First-principles data

- wurtzite GaN, substitutional gold on the gallium site, charge +1, spin 3/2, about C3v symmetry, nucleus: Ga with 4 N at 1.93 to 1.96 Å, 3.25 Å from the atom with the most spin, mean of 3 alike: r²SCAN on HSE06 geometries quadrupole coupling eQVzz/h of ⁶⁹Ga 12.2 MHz, net spin on the atom (in its Voronoi cell) 0.002 electrons